First-principles data

amorphous InGaZnO4 of low density (5.53 g/cm³), O atom (bonded to 3 In and 1 Zn at 1.96 to 2.28 Å), defect-free, quenched sample 2
functional: HSE06 on r2SCAN geometries
remark: such values missed their lab check; a learned potential made the glass
C_Q(¹⁷O): 2.72 MHz